Simulation summary

According to r2SCAN, Ti6ON2 in P-31m has a G-modulus of 104 GPa and an elastic modulus (E) of 265 GPa.
At the the study of a defect (r2SCAN, along one configuration coordinate) level, N on O's site in MgSiO3 in Pbcn shows a FWHM of the defect emission band at 300 K of 0.84 eV and a Huang-Rhys factor of the defect of 15.3.
At the r2SCAN level, Ti10O19 in P-1 (remark: the magnetic order is undecided) shows a net magnetization of 0.07 μB per atom.
At the r2SCAN level, Ca3Li8N12Si4Sr3 in P2 shows a heat of formation of -1.12 eV per atom.
At the DD-r2SCANH level, Ca3B2N4 in Cmce shows an E_g^dir − E_g (DD-r2SCANH) of 0.38 eV.
At the r2SCAN+rVV10 level, Ba2K2Te3 in I213 shows a frequency of the lowest Γ-point optical mode of 52 cm-1 and a maximum phonon frequency ω_max at Γ (with NAC) of 146 cm-1.
At the r2SCAN level, the MoTiV(10-11) surface in P3m1 shows a surface energy per unit area of 2.53 J/m².
According to BEEF-vdW, on RPBE's structures, the Bi6C20In8Pb5SnTeTi8Zr28(001) surface in Cm has a ΔE_ads of H* (DFT, BEEF-vdW) of 0.31 eV, an OH adsorption energy (BEEF-vdW) of -0.27 eV and a BEEF-vdW adsorption energy difference E_ads(H) − E_ads(OH) of 0.58 eV.
At the r2SCAN level, OTi3 in P312 shows a crystallographic density D_x of 4.90 g cm⁻³, an energy above the lowest-energy combination of other phases of 10 meV atom⁻¹, an energy of cohesion of 5.74 eV per atom and a total density of states (TDOS) at E_F of 0.52 per eV per atom.
At the r2SCAN+D4 level, Bi2C2Sc2Zr in R-3m shows a heat of formation of -0.31 eV per atom.
According to r2SCAN, Ba2IrPtSi2 in P21 has a V/N of 24.7 Å³ per atom.
According to HSEsol, AgAtMg26Se26 in R3m has a crystallographic density D_x of 3.52 g cm⁻³ and an energy above the lowest-energy combination of other phases of 45 meV atom⁻¹.